Within PBEsol, Pb at the In position in Cu₆InO₈ (Fm3̄m) (1 in 4) is found to have a density of states within about 0.4 eV of the Fermi level of 0.444 states/eV per atom.
PdPt₃Se₈ (R3̄) was studied in MACE-MPA-0 (machine-learned potential), where its volume equals 20.0 Å³ per atom.